DFT results

V_O–NH complex near the a-SiO2/β-Ga2O3(-201) interface, 1.0 Å into β-Ga2O3 from interface 1 by DFT (r2SCAN) (remark: one site in one model; the passivant doesn't stay bonded at the defect; not checked against measurements) -> binding energy (positive if bound) relative to a free NH radical (charge +1 before and after) 5.35 eV, binding energy (positive if bound) relative to a free NH radical (charge 0 before and after) 7.47 eV, binding energy (positive if bound) relative to a free NH radical (Fermi level at the VBM of β-Ga2O3) 2.33 eV, binding energy (positive if bound) relative to a free NH radical (Fermi level at mid-gap of β-Ga2O3) 4.92 eV, binding energy (positive if bound) relative to a free NH radical (Fermi level at the CBM of β-Ga2O3) 7.47 eV
O vacancy with added NH near the a-HfO2/a-SiO2 interface, in the amorphous HfO2, 1.2 Å away from interface 1 by DFT (r2SCAN) (remark: one site in one model; a nearby site is lower; a lower state of another sort isn't counted; a lower structure may be missing; the passivant doesn't stay bonded at the defect; includes a wider rearrangement of the stack; an unsure charge correction; its depth differs with its charge; not checked against measurements) -> binding energy (positive if bound) relative to a free NH radical (Fermi level at the VBM of amorphous HfO2) 7.91 eV